First-principles data

## Ra3(AsO4)2 [R-3m]
r2SCAN, of the electrons alone, at long wavelengths results
optical birefringence: 0.008
refractive index (RI): 1.811

## sodium thallium oxide (NaTlO2) [R-3m]
DFT-HSE06 results
theoretical band gap: 1.87 eV

## CsTa28Nb16Bi8 [P4/mmm], element: Cs
r2SCAN, harmonic results
lowest optical phonon frequency ω_opt(Γ) in r2SCAN (< 0 if imaginary): 17 cm^-1
frequency of the top phonon branch at Γ at the r2SCAN level, ignoring LO-TO splitting: 229 cm^-1
lowest cell-doubling phonon frequency (r2SCAN, negative if imaginary): 4 cm^-1
frequency of the most unstable phonon mode from r2SCAN (negative, or 0 if all modes are stable): 0 cm^-1
ω_max (r2SCAN): 230 cm^-1
centre of gravity of the r²SCAN vibrational density of states: 124 cm^-1

## MgSi(BO3)2 [R-3]
DFT-HSE06 results
theoretical direct band gap: 8.05 eV

## Ba2Ag2NiO2Se2 [I4/mmm]
DFT-r2SCAN results
mass per unit volume: 6.88 g/cm^3
decomposition energy (negative if stable): 62 meV atom⁻¹
cohesive energy: 4.26 eV per atom

## lutetium bismuth oxide (LuBiO4) [I41/amd]
r2SCAN+rVV10 results
volume: 14.8 Å³/atom

## BiIrS [P213]
DFT-HSE06 results
theoretical direct band gap: 1.77 eV
theoretical Eg (with SOC): 1.23 eV

## MoGeSi [P4/nmm]
DFT-r2SCAN results
mass per unit volume: 7.66 g/cm^3
decomposition energy (negative if stable): 41 meV atom⁻¹
cohesive energy: 5.00 eV per atom
DOS at the Fermi level: 0.08 per eV per atom

## lanthanum nickel aluminum oxide (La3NiAlO7) [P63]
DFT-r2SCAN results
volume: 13.8 Å³/atom

## barium indium oxide (Ba2In2O5) [Pbam]
r2SCAN+U results
mass per unit volume: 6.59 g/cm^3
decomposition energy (negative if stable): 17 meV atom⁻¹

## SrCaY2Co2Ru2Si4 [P4mm]
DFT-r2SCAN results
volume: 20.2 Å³/atom

## Ni4GeSi [P21/m], (001) surface, sites: 1
RPA, on RPBE's structures results
RPA adsorption energy of H: -0.41 eV
RPA adsorption energy of Cl: -1.14 eV
E_ads(H) − E_ads(Cl) (RPA): 0.73 eV